Computed values

* tetragonal Cu3SiO4 [I-42m]: r²SCAN+U gain of the lowest order found, collinear or not, over the try's own 0.0 meV per magnetic atom, gain of a non-collinear order with the crystal held 0.0 meV per magnetic atom, gain of a non-collinear order over the lowest collinear one 0.0 meV per magnetic atom, gain of a non-coplanar order over the lowest flat or collinear one 0.0 meV per magnetic atom, lead of the lowest order, collinear or not, over parallel spins 4 meV per magnetic atom, magnetisation with spins free to turn 0.00 T
* cubic Y2Tc2O7 [Fd-3m]: r²SCAN gain of the lowest order found, collinear or not, over the try's own 0.0 meV per magnetic atom, gain of a non-collinear order with the crystal held 0.0 meV per magnetic atom, gain of a non-collinear order over the lowest collinear one 0.0 meV per magnetic atom, gain of a non-coplanar order over the lowest flat or collinear one 0.0 meV per magnetic atom, lead of the lowest order, collinear or not, over parallel spins 49 meV per magnetic atom, magnetisation with spins free to turn 0.00 T
* trigonal Li8Mn3GeO9 [P31m]: r²SCAN+U gain of the lowest order found, collinear or not, over the try's own 19.0 meV per magnetic atom, gain of a non-collinear order with the crystal held 20.6 meV per magnetic atom, angle between the nearest spins that lie on no one line 120 °, gain of a non-collinear order over the lowest collinear one 16.7 meV per magnetic atom, gain of a non-coplanar order over the lowest flat or collinear one 0.0 meV per magnetic atom, lead of the lowest order, collinear or not, over parallel spins 184 meV per magnetic atom
* monoclinic Fe3O4 [C2/m]: r²SCAN+U gain of the lowest order found, collinear or not, over the try's own 14.3 meV per magnetic atom, gain of a non-collinear order with the crystal held 14.9 meV per magnetic atom, angle between the nearest spins that lie on no one line 7 °, gain of a non-collinear order over the lowest collinear one 14.3 meV per magnetic atom, gain of a non-coplanar order over the lowest flat or collinear one 0.0 meV per magnetic atom, lead of the lowest order, collinear or not, over parallel spins 189 meV per magnetic atom
* FeMoO3 [R-3]: r²SCAN+U gain of the lowest order found, collinear or not, over the try's own 0.0 meV per magnetic atom, gain of a non-collinear order with the crystal held 0.0 meV per magnetic atom, gain of a non-collinear order over the lowest collinear one 0.0 meV per magnetic atom, gain of a non-coplanar order over the lowest flat or collinear one 0.0 meV per magnetic atom, lead of the lowest order, collinear or not, over parallel spins 289 meV per magnetic atom, magnetisation with spins free to turn 0.00 T
* trigonal Mn3N4 [P-3m1]: r²SCAN+rVV10 gain of the lowest order found, collinear or not, over the try's own 0.0 meV per magnetic atom, gain of a non-collinear order with the crystal held 0.0 meV per magnetic atom, gain of a non-collinear order over the lowest collinear one 0.0 meV per magnetic atom, gain of a non-coplanar order over the lowest flat or collinear one 0.0 meV per magnetic atom, lead of the lowest order, collinear or not, over parallel spins 11 meV per magnetic atom, magnetisation with spins free to turn 0.51 T
* cubic MnSc2O4 [Fd-3m]: r²SCAN+U gain of the lowest order found, collinear or not, over the try's own 0.0 meV per magnetic atom, gain of a non-collinear order with the crystal held 0.0 meV per magnetic atom, gain of a non-collinear order over the lowest collinear one 0.0 meV per magnetic atom, gain of a non-coplanar order over the lowest flat or collinear one 0.0 meV per magnetic atom, lead of the lowest order, collinear or not, over parallel spins 6 meV per magnetic atom, magnetisation with spins free to turn 0.00 T
* hexagonal FeSc2AlO6 [P-6m2]: r²SCAN+U gain of the lowest order found, collinear or not, over the try's own 16.5 meV per magnetic atom, gain of a non-collinear order with the crystal held 21.6 meV per magnetic atom, angle between the nearest spins that lie on no one line 120 °, gain of a non-collinear order over the lowest collinear one 16.5 meV per magnetic atom, gain of a non-coplanar order over the lowest flat or collinear one 0.0 meV per magnetic atom, lead of the lowest order, collinear or not, over parallel spins 256 meV per magnetic atom
* CuHgO2 [C2/m]: r²SCAN+U+rVV10 gain of the lowest order found, collinear or not, over the try's own 0.0 meV per magnetic atom, gain of a non-collinear order with the crystal held 0.0 meV per magnetic atom, gain of a non-collinear order over the lowest collinear one 0.0 meV per magnetic atom, gain of a non-coplanar order over the lowest flat or collinear one 0.0 meV per magnetic atom, lead of the lowest order, collinear or not, over parallel spins 11 meV per magnetic atom, magnetisation with spins free to turn 0.00 T
* β'-Mo9O26: r²SCAN+U gain of the lowest order found, collinear or not, over the try's own 0.0 meV per magnetic atom, gain of a non-collinear order with the crystal held 0.0 meV per magnetic atom, gain of a non-collinear order over the lowest collinear one 0.0 meV per magnetic atom, gain of a non-coplanar order over the lowest flat or collinear one 0.0 meV per magnetic atom, lead of the lowest order, collinear or not, over parallel spins 0.0 meV per magnetic atom, magnetisation with spins free to turn 0.00 T
* orthorhombic Cu3FeO3 [Amm2]: r²SCAN+U gain of the lowest order found, collinear or not, over the try's own 0.0 meV per magnetic atom, gain of a non-collinear order with the crystal held 0.6 meV per magnetic atom, gain of a non-collinear order over the lowest collinear one 0.0 meV per magnetic atom, gain of a non-coplanar order over the lowest flat or collinear one 0.0 meV per magnetic atom, lead of the lowest order, collinear or not, over parallel spins 117 meV per magnetic atom, magnetisation with spins free to turn 0.00 T
* trigonal Cu3FeGaRh3O9 [P3m1]: r²SCAN+U gain of the lowest order found, collinear or not, over the try's own 22.7 meV per magnetic atom, gain of a non-collinear order with the crystal held 27.7 meV per magnetic atom, angle between the nearest spins that lie on no one line 120 °, gain of a non-collinear order over the lowest collinear one 22.7 meV per magnetic atom, gain of a non-coplanar order over the lowest flat or collinear one 0.0 meV per magnetic atom, magnetisation with spins free to turn 0.00 T
* rhombohedral Ag3Fe3Al2O3F12 [R32]: r²SCAN gain of the lowest order found, collinear or not, over the try's own 15.5 meV per magnetic atom, gain of a non-collinear order with the crystal held 23.7 meV per magnetic atom, angle between the nearest spins that lie on no one line 120 °, gain of a non-collinear order over the lowest collinear one 15.5 meV per magnetic atom, gain of a non-coplanar order over the lowest flat or collinear one 0.0 meV per magnetic atom, lead of the lowest order, collinear or not, over parallel spins 298 meV per magnetic atom
* orthorhombic Zn2WO4 [C2221]: r²SCAN+U gain of the lowest order found, collinear or not, over the try's own 0.0 meV per magnetic atom, gain of a non-collinear order with the crystal held 0.0 meV per magnetic atom, gain of a non-collinear order over the lowest collinear one 0.0 meV per magnetic atom, gain of a non-coplanar order over the lowest flat or collinear one 0.0 meV per magnetic atom, magnetisation with spins free to turn 0.00 T, net moment per magnetic atom with spins free to turn 0.00 μB
* orthorhombic TiV2O4 [Pnma]: r²SCAN+U gain of the lowest order found, collinear or not, over the try's own 0.0 meV per magnetic atom, gain of a non-collinear order with the crystal held 1.9 meV per magnetic atom, gain of a non-collinear order over the lowest collinear one 0.0 meV per magnetic atom, gain of a non-coplanar order over the lowest flat or collinear one 0.0 meV per magnetic atom, lead of the lowest order, collinear or not, over parallel spins 64 meV per magnetic atom, magnetisation with spins free to turn 0.00 T
* tetragonal CuCr2O4 [I41/amd]: r²SCAN+U gain of the lowest order found, collinear or not, over the try's own 5.7 meV per magnetic atom, angle between the nearest spins that lie on no one line 112 °, gain of a non-coplanar order over the lowest flat or collinear one 0.0 meV per magnetic atom, lead of the lowest order, collinear or not, over parallel spins 95 meV per magnetic atom
* hexagonal MnO [P63/mmc]: r²SCAN+U gain of the lowest order found, collinear or not, over the try's own 0.0 meV per magnetic atom, gain of a non-collinear order with the crystal held 0.0 meV per magnetic atom, gain of a non-collinear order over the lowest collinear one 0.0 meV per magnetic atom, gain of a non-coplanar order over the lowest flat or collinear one 0.0 meV per magnetic atom, lead of the lowest order, collinear or not, over parallel spins 89 meV per magnetic atom, magnetisation with spins free to turn 0.00 T
* trigonal Fe6Ta4O19 [P-31m]: r²SCAN gain of the lowest order found, collinear or not, over the try's own 21.3 meV per magnetic atom, gain of a non-collinear order with the crystal held 25.8 meV per magnetic atom, angle between the nearest spins that lie on no one line 120 °, gain of a non-collinear order over the lowest collinear one 18.2 meV per magnetic atom, gain of a non-coplanar order over the lowest flat or collinear one 0.0 meV per magnetic atom, lead of the lowest order, collinear or not, over parallel spins 331 meV per magnetic atom
* rhombohedral KMoO2 [R-3m]: r²SCAN+U gain of the lowest order found, collinear or not, over the try's own 0.0 meV per magnetic atom, gain of a non-collinear order with the crystal held 8.6 meV per magnetic atom, gain of a non-collinear order over the lowest collinear one 0.0 meV per magnetic atom, gain of a non-coplanar order over the lowest flat or collinear one 0.0 meV per magnetic atom, lead of the lowest order, collinear or not, over parallel spins 61 meV per magnetic atom, magnetisation with spins free to turn 0.00 T
* Nb2V4O9 [P-3c1]: r²SCAN gain of the lowest order found, collinear or not, over the try's own 0.0 meV per magnetic atom, gain of a non-collinear order with the crystal held 0.0 meV per magnetic atom, gain of a non-collinear order over the lowest collinear one 0.0 meV per magnetic atom, gain of a non-coplanar order over the lowest flat or collinear one 0.0 meV per magnetic atom, lead of the lowest order, collinear or not, over parallel spins 257 meV per magnetic atom, magnetisation with spins free to turn 0.00 T
* monoclinic La3Mn2Os3O14 [C2]: r²SCAN+U gain of the lowest order found, collinear or not, over the try's own 0.0 meV per magnetic atom, gain of a non-collinear order with the crystal held 0.0 meV per magnetic atom, gain of a non-collinear order over the lowest collinear one 0.0 meV per magnetic atom, gain of a non-coplanar order over the lowest flat or collinear one 0.0 meV per magnetic atom, lead of the lowest order, collinear or not, over parallel spins 174 meV per magnetic atom, magnetisation with spins free to turn 0.00 T
* orthorhombic CuFeRh2O5 [Cmc21]: r²SCAN+U gain of the lowest order found, collinear or not, over the try's own 6.2 meV per magnetic atom, gain of a non-collinear order with the crystal held 2.0 meV per magnetic atom, gain of a non-collinear order over the lowest collinear one 6.2 meV per magnetic atom, lead of the lowest order, collinear or not, over parallel spins 169 meV per magnetic atom
* triclinic MnSc2O4(OH) [P1]: r²SCAN+rVV10 gain of the lowest order found, collinear or not, over the try's own 12.8 meV per magnetic atom, gain of a non-collinear order with the crystal held 10.1 meV per magnetic atom, angle between the nearest spins that lie on no one line 122 °, gain of a non-collinear order over the lowest collinear one 12.8 meV per magnetic atom, gain of a non-coplanar order over the lowest flat or collinear one 0.0 meV per magnetic atom, magnetisation with spins free to turn 0.00 T
* cubic Mn3WN4 [P-43m]: r²SCAN gain of the lowest order found, collinear or not, over the try's own 34.0 meV per magnetic atom, gain of a non-collinear order with the crystal held 23.8 meV per magnetic atom, angle between the nearest spins that lie on no one line 135 °, gain of a non-collinear order over the lowest collinear one 15.3 meV per magnetic atom, gain of a non-coplanar order over the lowest flat or collinear one 0.0 meV per magnetic atom, lead of the lowest order, collinear or not, over parallel spins 414 meV per magnetic atom
* orthorhombic LaO(O2) [Cmcm]: r²SCAN gain of the lowest order found, collinear or not, over the try's own 0.0 meV per magnetic atom, gain of a non-collinear order with the crystal held 0.0 meV per magnetic atom, gain of a non-collinear order over the lowest collinear one 0.0 meV per magnetic atom, gain of a non-coplanar order over the lowest flat or collinear one 0.0 meV per magnetic atom, lead of the lowest order, collinear or not, over parallel spins 1 meV per magnetic atom, magnetisation with spins free to turn 0.00 T
* triclinic Fe9(OH)27·5H2O [P1]: r²SCAN+U+rVV10 gain of the lowest order found, collinear or not, over the try's own 7.5 meV per magnetic atom, gain of a non-collinear order with the crystal held 7.0 meV per magnetic atom, angle between the nearest spins that lie on no one line 121 °, gain of a non-collinear order over the lowest collinear one 7.5 meV per magnetic atom, gain of a non-coplanar order over the lowest flat or collinear one 0.0 meV per magnetic atom, lead of the lowest order, collinear or not, over parallel spins 123 meV per magnetic atom
* monoclinic LaMo2O6 [P21]: r²SCAN+U gain of the lowest order found, collinear or not, over the try's own 0.0 meV per magnetic atom, gain of a non-collinear order with the crystal held 0.0 meV per magnetic atom, gain of a non-collinear order over the lowest collinear one 0.0 meV per magnetic atom, gain of a non-coplanar order over the lowest flat or collinear one 0.0 meV per magnetic atom, lead of the lowest order, collinear or not, over parallel spins 3 meV per magnetic atom, magnetisation with spins free to turn 0.00 T
* trigonal Na4Mn3SiO7 [P3]: r²SCAN+U gain of the lowest order found, collinear or not, over the try's own 11.1 meV per magnetic atom, gain of a non-collinear order with the crystal held 14.1 meV per magnetic atom, angle between the nearest spins that lie on no one line 120 °, gain of a non-collinear order over the lowest collinear one 11.1 meV per magnetic atom, gain of a non-coplanar order over the lowest flat or collinear one 0.0 meV per magnetic atom, lead of the lowest order, collinear or not, over parallel spins 114 meV per magnetic atom
* orthorhombic MnFeGa2Rh4O12 [Pmm2]: r²SCAN+U gain of the lowest order found, collinear or not, over the try's own 15.6 meV per magnetic atom, gain of a non-collinear order with the crystal held 8.7 meV per magnetic atom, angle between the nearest spins that lie on no one line 120 °, gain of a non-collinear order over the lowest collinear one 15.6 meV per magnetic atom, gain of a non-coplanar order over the lowest flat or collinear one 0.0 meV per magnetic atom, magnetisation with spins free to turn 0.00 T
* hexagonal FeIrO3 [P63/mmc]: r²SCAN gain of the lowest order found, collinear or not, over the try's own 15.3 meV per magnetic atom, gain of a non-collinear order with the crystal held 22.8 meV per magnetic atom, angle between the nearest spins that lie on no one line 120 °, gain of a non-collinear order over the lowest collinear one 15.3 meV per magnetic atom, gain of a non-coplanar order over the lowest flat or collinear one 0.0 meV per magnetic atom, lead of the lowest order, collinear or not, over parallel spins 275 meV per magnetic atom
* monoclinic BaW2O6 [C2/m]: r²SCAN+U gain of the lowest order found, collinear or not, over the try's own 0.0 meV per magnetic atom, gain of a non-collinear order with the crystal held 0.0 meV per magnetic atom, gain of a non-collinear order over the lowest collinear one 0.0 meV per magnetic atom, gain of a non-coplanar order over the lowest flat or collinear one 0.0 meV per magnetic atom, lead of the lowest order, collinear or not, over parallel spins 0.0 meV per magnetic atom, magnetisation with spins free to turn 0.17 T
* monoclinic KBa2SrCrTiRu2O12 [P21/m]: r²SCAN gain of the lowest order found, collinear or not, over the try's own 0.0 meV per magnetic atom, gain of a non-collinear order with the crystal held 0.0 meV per magnetic atom, gain of a non-collinear order over the lowest collinear one 0.0 meV per magnetic atom, gain of a non-coplanar order over the lowest flat or collinear one 0.0 meV per magnetic atom, lead of the lowest order, collinear or not, over parallel spins 196 meV per magnetic atom, magnetisation with spins free to turn 0.00 T